SiO2/4H-SiC(1-100), Si atom (bonded to 2 O at 1.64 to 1.66 Å, 1 C at 1.87 Å and 1 Si at 2.51 Å; 1.5 Å from the defect's centre; 0.4 Å into the amorphous SiO2 from the interface) at an O vacancy (charge 0; 0.3 Å into the amorphous SiO2 from the interface) in a stack
functional: r²SCAN ΔSCF on HSE06 geometries
remark: atoms' shifts narrowly missed their lab check; one small model of the interface; the frozen core made Si's shifts 12% too large in test molecules
Si 2p binding energy shift with respect to the same atom without the defect: -0.77 eV